Simulation summary

[N12-SX] Mg2VO3 in Immm: computed VBM–CBM gap = 3.37 eV
[HSEsol] Ta₄Os₂NiPdSn₄ in I-4, #82: average electron effective mass = 0.58 m_0
[r2SCAN+D3(BJ)] C18H8N4O2 in C2/m, -1% uniaxial strain along [100]: computed minimum direct band gap = 1.776 eV
[r2SCAN+D3(BJ)-ATM] C6H18BGaO in P21/c, at 0.5 GPa: orientationally averaged effective hole mass (harmonic average) = 3.870 m_0